DFT-LDA run on C, sheet (remark: doubtful) finished: work function = 4.49 eV
r2SCAN meta-GGA run on tantalum disulfide, atomically thin sheet, 2L, θ = 0°, S-over-hollow registry finished: work function = 6.07 eV